DFT results

[DFT-r2SCAN] intermetallic LaPt4Ga (space group Cmmm): spectral extent of optical hyperbolicity = 0.00 eV, mean imaginary dielectric constant ε₂ due to interband transitions at wavelengths of 800 to 2500 nm = 47